DFT results

non-crystalline Al–N (50 at.% Al and 50 at.% N), niobium replacing aluminum by HSE06 (remark: this method failed its lab check in oxides; a learned potential made the glass) => σ of ε(+2/+1) − E_VBM over sites 0.40 eV, σ of ε(+1/0) − E_VBM over sites 0.12 eV
non-crystalline Ge0.42Sb0.07Te0.3Se0.21 by r²SCAN (remark: a learned potential made the glass) => static relative permittivity ε_r 31.498